DFT results

DFT-HSE06 run on monoclinic Li3Lu3Se5S [Cm] finished: volume per atom = 21.8 Å^3/atom